Simulation summary

According to r2SCAN with half a core hole, an O atom (neighbours Ga at 1.90 Å (which has 4 O), Ga at 1.93 Å (5 O), In at 2.06 Å (4 O); 2.32 Å from the defect) at an O vacancy (charge +2; the missing O was bonded to 1 In, 1 Ga and 1 Zn; nearest metals Ga at 2.1 Å, In at 2.4 Å, Zn at 2.4 Å, Zn at 2.8 Å and In at 3.2 Å) in InGaZnO4 in a low-density amorphous state at 5.24 g/cm³ (smeared by 1 eV, energy axis anchored to the peak position measured for ZnO) (remark: such values missed their lab check; a learned potential made the glass) has an O K-edge onset energy (σ = 0.25 Mb) of 531.80 eV, an E_centroid (O K-edge XAS, 528–548 eV) of 538.79 eV, an O K-edge NEXAFS peak position (1st of 2) of 537.7 eV and an energy of the 2nd of 2 maxima in the oxygen K-edge X-ray absorption spectrum of 539.4 eV.
According to r2SCAN with a full core hole, an O atom (of a hydroxyl; neighbours Zn at 2.02 Å (which has 4 O), In at 2.16 Å (5 O), In at 2.34 Å (6 O); H at 1.010 Å; 1.01 Å from the defect) at interstitial H (charge +1; as a hydroxyl; nearest metals Zn at 2.4 Å, Zn at 2.6 Å, Zn at 2.6 Å, In at 2.7 Å and In at 2.8 Å) in a-InZnO (In:Zn = 1:2) (smeared by 1 eV, energy axis anchored to the peak position measured for ZnO) (remark: such values missed their lab check; a learned potential made the glass) has an O K-edge onset energy (σ = 0.25 Mb) of 533.11 eV, an E_centroid (O K-edge XAS, 528–548 eV) of 539.66 eV, an O K-edge NEXAFS peak position (1st of 2) of 535.3 eV and an energy of the 2nd of 2 maxima in the oxygen K-edge X-ray absorption spectrum of 539.7 eV.
According to r2SCAN with a full core hole, an O atom (neighbours Zn at 1.97 Å (which has 4 O), Zn at 2.01 Å (5 O), Zn at 2.01 Å (4 O), In at 2.21 Å (5 O)) in a-InZnO (In:Zn = 1:5) (defect-free quenched configuration #4, spectral broadening 1 eV, measured ZnO peak used as the energy calibration standard) (remark: such values missed their lab check; a learned potential made the glass) has an O K-edge onset energy (σ = 0.25 Mb) of 531.69 eV, an E_centroid (O K-edge XAS, 528–548 eV) of 538.58 eV, an O K-edge NEXAFS peak position (1st of 3) of 533.0 eV, an energy of the 2nd of 3 maxima in the oxygen K-edge X-ray absorption spectrum of 535.0 eV and an O K-edge absorption peak energy (3rd of 3 peaks) of 538.4 eV.
At the r2SCAN with a full core hole level, an O atom (neighbours Zn at 1.93 Å (which has 4 O), Zn at 2.04 Å (4 O), In at 2.21 Å (5 O), In at 2.47 Å (6 O); 2.46 Å from the defect) at an O vacancy (charge 0; the missing O was bonded to 2 In and 2 Zn; nearest metals Zn at 1.7 Å, In at 1.8 Å, In at 2.1 Å, Zn at 2.3 Å and Zn at 3.0 Å) in a-InZnO (In:Zn = 1:1) (smeared by 1 eV, energy axis anchored to the peak position measured for ZnO) (remark: such values missed their lab check; a learned potential made the glass) shows an O K-edge onset energy (σ = 0.25 Mb) of 531.59 eV, an E_centroid (O K-edge XAS, 528–548 eV) of 537.97 eV, an O K-edge NEXAFS peak position (1st of 2) of 533.0 eV and an energy of the 2nd of 2 maxima in the oxygen K-edge X-ray absorption spectrum of 538.0 eV.
At the LAK with a full core hole on r2SCAN geometries level, an O atom (neighbours Ga at 1.95 Å (which has 5 O), Ga at 1.99 Å (5 O), Ga at 2.01 Å (5 O), Ga at 2.08 Å (6 O)) in a-InGaZnO (In:Ga:Zn = 1:4:1) (defect-free quenched configuration #2, spectral broadening 1 eV, measured ZnO peak used as the energy calibration standard) (remark: such values missed their lab check; a learned potential made the glass) shows an O K-edge onset energy (σ = 0.25 Mb) of 533.04 eV, an E_centroid (O K-edge XAS, 528–548 eV) of 539.08 eV, an O K-edge NEXAFS peak position (1st of 2) of 534.8 eV and an energy of the 2nd of 2 maxima in the oxygen K-edge X-ray absorption spectrum of 541.0 eV.
According to r2SCAN with half a core hole, an O atom (neighbours Ga at 2.01 Å (which has 4 O), In at 2.17 Å (5 O), In at 2.19 Å (6 O), In at 2.22 Å (5 O); 1.63 Å from the defect) at an O vacancy (charge +2; the missing O was bonded to 4 In; nearest metals In at 2.1 Å, In at 2.2 Å, In at 2.2 Å, In at 2.2 Å and Ga at 3.4 Å) in a-InGaO (In:Ga = 1:1) (smeared by 1 eV, energy axis anchored to the peak position measured for ZnO) (remark: such values missed their lab check; a learned potential made the glass) has an O K-edge onset energy (σ = 0.25 Mb) of 531.94 eV, an E_centroid (O K-edge XAS, 528–548 eV) of 538.43 eV, an O K-edge NEXAFS peak position (1st of 4) of 533.7 eV, an energy of the 2nd of 4 maxima in the oxygen K-edge X-ray absorption spectrum of 537.4 eV, an O K-edge absorption peak energy (3rd of 4 peaks) of 540.9 eV and an energy of the 4th of 4 peaks in the oxygen K-edge X-ray absorption spectrum of 546.3 eV.
At the LAK with a full core hole on r2SCAN geometries level, an O atom (neighbours In at 2.12 Å (which has 6 O), In at 2.13 Å (6 O), In at 2.21 Å (6 O), In at 2.26 Å (6 O)) in a-InGaZnO (In:Ga:Zn = 2:1:3) (defect-free quenched configuration #7, spectral broadening 1 eV, measured ZnO peak used as the energy calibration standard) (remark: such values missed their lab check; a learned potential made the glass) shows an O K-edge onset energy (σ = 0.25 Mb) of 531.78 eV, an E_centroid (O K-edge XAS, 528–548 eV) of 538.09 eV, an O K-edge NEXAFS peak position (1st of 3) of 533.7 eV, an energy of the 2nd of 3 maxima in the oxygen K-edge X-ray absorption spectrum of 537.9 eV and an O K-edge absorption peak energy (3rd of 3 peaks) of 540.4 eV.
According to r2SCAN with half a core hole, an O atom (neighbours Ga at 1.91 Å (which has 6 O), In at 2.06 Å (5 O), In at 2.12 Å (6 O)) in a-InGaO (In:Ga = 2:1) (defect-free quenched configuration #5, spectral broadening 1 eV, measured ZnO peak used as the energy calibration standard) (remark: such values missed their lab check; a learned potential made the glass) has an O K-edge onset energy (σ = 0.25 Mb) of 531.55 eV, an E_centroid (O K-edge XAS, 528–548 eV) of 538.93 eV, an O K-edge NEXAFS peak position (1st of 4) of 533.4 eV, an energy of the 2nd of 4 maxima in the oxygen K-edge X-ray absorption spectrum of 536.5 eV, an O K-edge absorption peak energy (3rd of 4 peaks) of 539.9 eV and an energy of the 4th of 4 peaks in the oxygen K-edge X-ray absorption spectrum of 541.7 eV.
According to LAK with a full core hole on r2SCAN geometries, an O atom (neighbours Ga at 1.83 Å (which has 4 O), Ga at 1.87 Å (4 O), Ga at 2.04 Å (5 O)) in a-GaZnO (Ga:Zn = 2:1) (defect-free quenched configuration #1, spectral broadening 1 eV, measured ZnO peak used as the energy calibration standard) (remark: such values missed their lab check; a learned potential made the glass) has an O K-edge onset energy (σ = 0.25 Mb) of 532.25 eV, an E_centroid (O K-edge XAS, 528–548 eV) of 539.09 eV, an O K-edge NEXAFS peak position (1st of 2) of 534.2 eV and an energy of the 2nd of 2 maxima in the oxygen K-edge X-ray absorption spectrum of 538.0 eV.
At the r2SCAN with a full core hole level, an O atom (neighbours Ga at 1.84 Å (which has 4 O), Ga at 1.96 Å (5 O), In at 2.12 Å (5 O)) in a-InGaO (In:Ga = 1:5) (defect-free quenched configuration #7, spectral broadening 1 eV, measured ZnO peak used as the energy calibration standard) (remark: such values missed their lab check; a learned potential made the glass) shows an O K-edge onset energy (σ = 0.25 Mb) of 532.13 eV, an E_centroid (O K-edge XAS, 528–548 eV) of 538.70 eV, an O K-edge NEXAFS peak position (1st of 3) of 534.1 eV, an energy of the 2nd of 3 maxima in the oxygen K-edge X-ray absorption spectrum of 537.2 eV and an O K-edge absorption peak energy (3rd of 3 peaks) of 539.4 eV.
According to r2SCAN with a full core hole, an O atom (neighbours Zn at 1.88 Å (which has 3 O), Zn at 1.93 Å (5 O), Zn at 1.94 Å (4 O); 3.32 Å from the defect) at an O vacancy (charge 0; the missing O was bonded to 2 In and 2 Zn; nearest metals Zn at 1.7 Å, In at 2.0 Å, In at 2.1 Å, Zn at 2.4 Å and In at 3.2 Å) in a-InGaZnO (In:Ga:Zn = 1:1:2) (smeared by 1 eV, energy axis anchored to the peak position measured for ZnO) (remark: such values missed their lab check; a learned potential made the glass) has an O K-edge onset energy (σ = 0.25 Mb) of 531.69 eV, an E_centroid (O K-edge XAS, 528–548 eV) of 538.57 eV, an O K-edge NEXAFS peak position (1st of 3) of 534.7 eV, an energy of the 2nd of 3 maxima in the oxygen K-edge X-ray absorption spectrum of 537.6 eV and an O K-edge absorption peak energy (3rd of 3 peaks) of 542.8 eV.
According to LAK with a full core hole on r2SCAN geometries, an O atom (neighbours Ga at 1.83 Å (which has 4 O), Zn at 1.92 Å (4 O), Zn at 1.98 Å (5 O), Zn at 2.47 Å (5 O)) in a-GaZnO (Ga:Zn = 1:2) (defect-free quenched configuration #4, spectral broadening 1 eV, measured ZnO peak used as the energy calibration standard) (remark: such values missed their lab check; a learned potential made the glass) has an O K-edge onset energy (σ = 0.25 Mb) of 532.36 eV, an E_centroid (O K-edge XAS, 528–548 eV) of 538.70 eV, an O K-edge NEXAFS peak position (1st of 3) of 535.3 eV, an energy of the 2nd of 3 maxima in the oxygen K-edge X-ray absorption spectrum of 537.4 eV and an O K-edge absorption peak energy (3rd of 3 peaks) of 544.8 eV.
At the r2SCAN with a full core hole level, an O atom (neighbours Ga at 1.77 Å (which has 4 O), Ga at 1.78 Å (4 O)) in a-GaZnO (Ga:Zn = 1:1) (defect-free quenched configuration #8, spectral broadening 1 eV, measured ZnO peak used as the energy calibration standard) (remark: such values missed their lab check; a learned potential made the glass) shows an O K-edge onset energy (σ = 0.25 Mb) of 531.81 eV, an E_centroid (O K-edge XAS, 528–548 eV) of 538.63 eV, an O K-edge NEXAFS peak position (1st of 3) of 534.7 eV, an energy of the 2nd of 3 maxima in the oxygen K-edge X-ray absorption spectrum of 542.7 eV and an O K-edge absorption peak energy (3rd of 3 peaks) of 545.5 eV.
According to r2SCAN with half a core hole, an O atom (neighbours Ga at 1.82 Å (which has 4 O), Zn at 1.92 Å (4 O), In at 2.06 Å (5 O)) in a-InGaZnO (In:Ga:Zn = 2:1:1) (defect-free quenched configuration #7, spectral broadening 1 eV, measured ZnO peak used as the energy calibration standard) (remark: such values missed their lab check; a learned potential made the glass) has an O K-edge onset energy (σ = 0.25 Mb) of 532.31 eV, an E_centroid (O K-edge XAS, 528–548 eV) of 538.91 eV, an O K-edge NEXAFS peak position (1st of 4) of 534.6 eV, an energy of the 2nd of 4 maxima in the oxygen K-edge X-ray absorption spectrum of 536.5 eV, an O K-edge absorption peak energy (3rd of 4 peaks) of 539.2 eV and an energy of the 4th of 4 peaks in the oxygen K-edge X-ray absorption spectrum of 543.8 eV.
According to r2SCAN with a full core hole, an O atom (neighbours Ga at 1.89 Å (which has 5 O), Ga at 1.91 Å (5 O), In at 2.20 Å (6 O)) in amorphous In-Ga oxide (In:Ga = 1:2) (defect-free, quenched sample 3, 1 eV broadening, energy scale calibrated to ZnO's measured peak) (remark: such values missed their lab check; a learned potential made the glass) has an O K-edge onset energy (σ = 0.25 Mb) of 532.30 eV, an E_centroid (O K-edge XAS, 528–548 eV) of 538.83 eV, an O K-edge NEXAFS peak position (1st of 4) of 533.9 eV, an energy of the 2nd of 4 maxima in the oxygen K-edge X-ray absorption spectrum of 537.2 eV, an O K-edge absorption peak energy (3rd of 4 peaks) of 539.7 eV and an energy of the 4th of 4 peaks in the oxygen K-edge X-ray absorption spectrum of 546.5 eV.
According to r2SCAN with a full core hole, an O atom (neighbours In at 2.11 Å (which has 5 O), In at 2.15 Å (6 O), In at 2.22 Å (6 O), In at 2.40 Å (6 O)) in amorphous In-Ga-Zn oxide (In:Ga:Zn = 3:2:1) (defect-free, quenched sample 7, 1 eV broadening, energy scale calibrated to ZnO's measured peak) (remark: such values missed their lab check; a learned potential made the glass) has an O K-edge onset energy (σ = 0.25 Mb) of 531.39 eV, an E_centroid (O K-edge XAS, 528–548 eV) of 538.32 eV, an O K-edge NEXAFS peak position (1st of 3) of 533.5 eV, an energy of the 2nd of 3 maxima in the oxygen K-edge X-ray absorption spectrum of 537.4 eV and an O K-edge absorption peak energy (3rd of 3 peaks) of 543.5 eV.
At the r2SCAN with a full core hole level, an O atom (neighbours Ga at 1.87 Å (which has 4 O), Ga at 1.88 Å (4 O), Zn at 1.93 Å (4 O); 2.53 Å from the defect) at an O vacancy (charge 0; the missing O was bonded to 2 Ga and 1 Zn; nearest metals Ga at 1.6 Å, Ga at 1.6 Å, Zn at 2.3 Å, Ga at 2.9 Å and Ga at 3.2 Å) in a-GaZnO (Ga:Zn = 5:1) (smeared by 1 eV, energy axis anchored to the peak position measured for ZnO) (remark: such values missed their lab check; a learned potential made the glass) shows an O K-edge onset energy (σ = 0.25 Mb) of 532.88 eV, an E_centroid (O K-edge XAS, 528–548 eV) of 538.75 eV, an O K-edge NEXAFS peak position (1st of 3) of 534.2 eV, an energy of the 2nd of 3 maxima in the oxygen K-edge X-ray absorption spectrum of 537.5 eV and an O K-edge absorption peak energy (3rd of 3 peaks) of 545.2 eV.
According to r2SCAN with half a core hole, an O atom (neighbours In at 2.07 Å (which has 6 O), In at 2.13 Å (6 O), In at 2.15 Å (6 O)) in a-InGaZnO (In:Ga:Zn = 3:1:2) (defect-free quenched configuration #5, spectral broadening 1 eV, measured ZnO peak used as the energy calibration standard) (remark: such values missed their lab check; a learned potential made the glass) has an O K-edge onset energy (σ = 0.25 Mb) of 531.12 eV, an E_centroid (O K-edge XAS, 528–548 eV) of 538.07 eV, an O K-edge NEXAFS peak position (1st of 4) of 533.0 eV, an energy of the 2nd of 4 maxima in the oxygen K-edge X-ray absorption spectrum of 534.6 eV, an O K-edge absorption peak energy (3rd of 4 peaks) of 537.7 eV and an energy of the 4th of 4 peaks in the oxygen K-edge X-ray absorption spectrum of 539.6 eV.
According to r2SCAN with half a core hole, the O atom (of those within 4 Å) whose 1s level changes most at an O vacancy (charge 0) in a-InGaZnO (In:Ga:Zn = 1:3:2) (remark: such values missed their lab check; a learned potential made the glass; some sites include a lasting rearrangement of the glass) has a mean O K-edge absorption onset over 32 sites (cross-section threshold 0.25 Mb, 1 eV broadening, calibrated to the measured ZnO peak) of 532.19 eV, a lower end of the range of oxygen K-edge onsets across 32 sites (defined at 0.25 Mb, 1 eV spectral broadening, energy axis calibrated with the measured ZnO peak) of 531.34 eV, an O K-edge onset (σ = 0.25 Mb, 1 eV broadening, calibrated to expt. ZnO peak, max. of 32 sites) of 533.04 eV, a standard deviation (1σ) of the O K-edge absorption onset over 32 sites of 0.45 eV, an O K-edge absorption onset averaged over the 10 sites bonded to 2 Ga and 1 Zn (0.25 Mb threshold, 1 eV broadening, calibrated to the measured ZnO peak) of 532.36 eV and an O K-edge absorption onset averaged over the 5 sites bonded to 1 Ga and 3 Zn (0.25 Mb threshold, 1 eV broadening, calibrated to the measured ZnO peak) of 532.03 eV.
At the r2SCAN with half a core hole level, an O atom (neighbours Ga at 1.87 Å (which has 4 O), Zn at 2.07 Å (5 O), In at 2.12 Å (6 O), In at 2.30 Å (6 O)) in a-InGaZnO (In:Ga:Zn = 4:2:3) (defect-free quenched configuration #6, spectral broadening 1 eV, measured ZnO peak used as the energy calibration standard) (remark: such values missed their lab check; a learned potential made the glass) shows an O K-edge onset energy (σ = 0.25 Mb) of 532.23 eV, an E_centroid (O K-edge XAS, 528–548 eV) of 538.80 eV, an O K-edge NEXAFS peak position (1st of 3) of 534.4 eV, an energy of the 2nd of 3 maxima in the oxygen K-edge X-ray absorption spectrum of 537.9 eV and an O K-edge absorption peak energy (3rd of 3 peaks) of 544.8 eV.
At the r2SCAN with a full core hole level, the mean spectrum of 48 random O atoms in a-InGaZnO (In:Ga:Zn = 5:1:3) (no defects, spectrum broadened by 1 eV and calibrated in energy to the experimental ZnO peak) (remark: such values missed their lab check; a learned potential made the glass) shows an O K-edge onset energy (σ = 0.25 Mb) of 531.69 eV, an E_centroid (O K-edge XAS, 528–548 eV) of 538.43 eV, an O K-edge NEXAFS peak position (1st of 2) of 533.9 eV and an energy of the 2nd of 2 maxima in the oxygen K-edge X-ray absorption spectrum of 537.3 eV.
According to LAK with a full core hole on r2SCAN geometries, an O atom (neighbours In at 2.12 Å (which has 6 O), In at 2.16 Å (6 O), In at 2.17 Å (6 O), In at 2.26 Å (5 O)) in a-InGaZnO (In:Ga:Zn = 4:1:1) (defect-free quenched configuration #5, spectral broadening 1 eV, measured ZnO peak used as the energy calibration standard) (remark: such values missed their lab check; a learned potential made the glass) has an O K-edge onset energy (σ = 0.25 Mb) of 531.68 eV, an E_centroid (O K-edge XAS, 528–548 eV) of 538.10 eV, an O K-edge NEXAFS peak position (1st of 2) of 533.2 eV and an energy of the 2nd of 2 maxima in the oxygen K-edge X-ray absorption spectrum of 538.4 eV.
At the LAK with a full core hole on r2SCAN geometries level, an O atom (neighbours Ga at 1.84 Å (which has 4 O), Ga at 1.85 Å (4 O), Ga at 2.13 Å (5 O)) in glassy Ga2O3 (defect-free quenched configuration #7, spectral broadening 1 eV, measured ZnO peak used as the energy calibration standard) (remark: such values missed their lab check; a learned potential made the glass) shows an O K-edge onset energy (σ = 0.25 Mb) of 532.54 eV, an E_centroid (O K-edge XAS, 528–548 eV) of 538.78 eV, an O K-edge NEXAFS peak position (1st of 4) of 534.3 eV, an energy of the 2nd of 4 maxima in the oxygen K-edge X-ray absorption spectrum of 538.3 eV, an O K-edge absorption peak energy (3rd of 4 peaks) of 543.7 eV and an energy of the 4th of 4 peaks in the oxygen K-edge X-ray absorption spectrum of 546.8 eV.
At the r2SCAN with half a core hole level, an O atom (neighbours Ga at 1.96 Å (which has 5 O), Zn at 1.98 Å (4 O), In at 2.07 Å (5 O), In at 2.48 Å (6 O)) in a-InGaZnO (In:Ga:Zn = 2:3:1) (defect-free quenched configuration #2, spectral broadening 1 eV, measured ZnO peak used as the energy calibration standard) (remark: such values missed their lab check; a learned potential made the glass) shows an O K-edge onset energy (σ = 0.25 Mb) of 531.45 eV, an E_centroid (O K-edge XAS, 528–548 eV) of 538.96 eV, an O K-edge NEXAFS peak position (1st of 3) of 535.7 eV, an energy of the 2nd of 3 maxima in the oxygen K-edge X-ray absorption spectrum of 538.3 eV and an O K-edge absorption peak energy (3rd of 3 peaks) of 545.5 eV.